Computed values

With LAK on r2SCAN geometries, we obtain for an H atom (neighbours Ga at 1.55 Å (which has 3 O); nearest O at 2.65 and 2.82 Å) at an O vacancy holding one H (charge 0; as H on metal; the missing O was bonded to 3 Ga; nearest metals Ga at 1.7 Å, Ga at 1.9 Å, Ga at 2.1 Å, Zn at 2.6 Å and Zn at 3.4 Å) in amorphous oxide of Ga and Zn in the atomic ratio 1:2 (remark: a learned potential made the glass; it may ionize in a larger cell; this form is never the stable one in HSE06) a net s spin on the atom (in its PAW sphere) of 0.014 electrons.
With transition-state theory on optB88-vdW//r2SCAN+rVV10, we obtain for p-toluidine adsorbed on bare W(110) (1.13 nm² cell, gas at 10 Pa) (remark: not checked against measurements) a log10 of the equilibrium fractional coverage by the intact molecule, ignoring reactions (250 °C) of 0.0.
Calculations on a surface Co atom (bonded to 7 Si, and to B of the adsorbate; 0.5 Å below the adsorbate-free surface's top heavy atom) beside reacted BCl3 (split into BCl2 (on Co and Si) and Cl (on Co and Si)) on clean Si-Co-Si trilayer-terminated CoSi2(111) (at a coverage of 0.91/nm²) with RPBE ΔSCF on r2SCAN+rVV10 geometries (remark: its lab check passed, but had no case like this; its calibration, in a metal, may not carry over; other products may be lower) yield a core-level Co 2p3/2 binding energy (from the Fermi level, calibrated to one measured line) of 778.87 eV.
With transition-state theory on r2SCAN+rVV10, we obtain for the reaction [C6H17N2Si]* + Ru(tmm)(CO)3 → [C6H17N2Si]Ru(tmm)(CO)2* + CO (Ru(tmm)(CO)3 = tricarbonyl(trimethylenemethane)ruthenium) at a full inhibitor layer of bis(dimethylamino)dimethylsilane (bound by SiMe2(NMe2)2 → SiC6H17N2* + ½ H2; 2.0 per nm²) on bare Mo(110) slab (lateral cell area 1.54 nm², under 10 Pa of gas) (remark: not checked against measurements; an upper limit; from a constrained structure, not a true saddle; the final products' energy is unknown; the true top may be higher; with estimated vibrations) a log10 of the net rate per site in s⁻¹, ignoring competing reactions (150 °C) of -18.7, a log10 of the net rate per site in s⁻¹, ignoring competing reactions (250 °C) of -15.7 and a log10 of the net rate per site in s⁻¹, ignoring competing reactions (350 °C) of -13.6.
Calculations on the reaction [C5HF6O2]* + RuO4 → [C5HF6O2]O2RuO2* at a full inhibitor layer of hexafluoroacetylacetone (enol) (bound by Hhfac + NH2* → C5HO2F6* + NH3; 1.7 per nm²) on amorphous Si3N4 with surface densities of 4.3 NH2 and 4.3 NH per nm² (lateral cell area 1.16 nm², under 10 Pa of gas) with transition-state theory on rev-vdW-DF2//r2SCAN+rVV10 (remark: not checked against measurements; its edge-sharing tetrahedra may be unusually reactive; its electronic state is in doubt; one patch of a glass that a learned potential made; the product can fall back, so it assumes a further step that takes 1 s; the slab has a lower form; with estimated vibrations) yield a log10 of the net rate per site in s⁻¹, ignoring competing reactions (150 °C) of -3.5, a log10 of the net rate per site in s⁻¹, ignoring competing reactions (250 °C) of -5.3 and a log10 of the net rate per site in s⁻¹, ignoring competing reactions (350 °C) of -6.5.
With r2SCAN on r2SCAN+rVV10 geometries, we obtain for a C atom (in C3H9Si; bonded to 3 H and Si, and to Ti of the surface) of reacted SiMe3Cl (split into C3H9Si (on N and Ti) and Cl (on Ti)) on clean TiN(100) slab (at a coverage of 0.86/nm²) (remark: other products may be lower) a Bader charge of C (ground state) of -0.87 e, a Bader charge of C (with the core hole, counting its charge) of -1.47 e and an adsorbate's gain of Bader electrons with the core hole (which overstates the charge transfer) of 0.39.
Calculations on ring opening of adsorbed cyclo[CCCH2CH2CHCCH2CH] to CCH2CH2CHCCH2CHC* on Ir(211) with harmonic transition-state theory on r2SCAN+rVV10//rev-vdW-DF2 (remark: the same calculation in rev-vdW-DF2 missed its lab check on barriers) yield a log10 of the forward rate constant in s⁻¹ (200 °C) of 4.2, a log10 of the forward rate constant in s⁻¹ (300 °C) of 5.8, a log10 of the forward rate constant in s⁻¹ (400 °C) of 6.9 and a log10 of the backward rate constant in s⁻¹ (300 °C) of 2.8.
With RPBE//r2SCAN+rVV10, we obtain for the reaction Al(CH3)3(g) + NH2* → NH(Al(CH3)2)* + CH4(g) (exchange with a surface group; the two bonds swap partners) at a surface Ga atom on GaN(0001) with co-adsorbed H on surrounding sites (3/4 ML H, with an H-terminated Ga neighbour, 1.05 nm² supercell) (remark: not checked against measurements; other bonds change too; the surface rearranged as it relaxed) an activation barrier (from the start of the path) of 1.87 eV, a transition-state energy (relative to the separated reactants) of 0.71 eV and a reverse barrier (from the adsorbed products) of 1.59 eV.
Calculations on a Si atom (in C4H11O3Si; bonded to 3 O, and to O of the surface) of the adsorbed product of the step O-Si(OEt)3* + H2O → O-Si(OH)(OEt)2* + EtOH (earlier: Si(OEt)4 binds at O-H and loses OEt as EtOH) on α-cristobalite SiO2(101) with 4.9 single silanols per nm² (coverage 0.61 per nm²) with r2SCAN+rVV10 (remark: the product may have lower forms) yield a shortest bond length Si-O of 1.61 Å, a longest bond length Si-O of 1.64 Å, a bond length Si-O (to the surface) of 1.62 Å and a height above the adsorbate-free surface's top heavy atom of 1.1 Å.
With ωB97M-V//r2SCAN+rVV10, we obtain for the reaction Ga* + 3 F* + Zn(C2H5)2(g) → Ga vacancy + GaF2(C2H5)(g) + ZnF(C2H5)(g) at a top Ga atom (originally bonded to 3 F and 2 O) on fluorinated β-Ga2O3(010), with 11.6 F per nm² (1.37 nm² cell) (remark: r2SCAN+rVV10 missed its lab check on which materials etch; the surface is metastable, as it has a lower form) an overall reaction energy per atom removed of 4.18 eV.
With r2SCAN+rVV10, we obtain for wurtzite GaN with 16.7% Zn and 16.7% Si on the cation sublattice (zero pressure, one Ga32Zn8Si8N48 SQS) a mean Born effective charge of Ga (perpendicular to c) of 2.66 e, a mean Born effective charge of Ga (along c) of 2.79 e, a mean Born effective charge of Zn (perpendicular to c) of 1.88 e, a mean Born effective charge of Zn (along c) of 2.00 e, a mean Born effective charge of Si (perpendicular to c) of 3.18 e and a mean Born effective charge of Si (along c) of 3.27 e.
Calculations on the first transition state in the aqueous cleavage of the Si-O bond of Si(CH=CH2)(OH)2-OSiH3 (a cluster model of a low-k film or a silane's monolayer) by water (helped by H3PO4) (3 further explicit waters, etchant at 1 mol/L, associative path; at this point: Si-O forms) with ωB97M-V/SMD//B3LYP-D4 yield a Si-O Wiberg bond order (bond to the leaving group) of 0.66, an intrinsic atomic orbital charge on the central Si of 1.78 e, an intrinsic atomic orbital charge on the leaving O of -1.02 e and a Si-O Wiberg bond order (forming bond) of 0.22.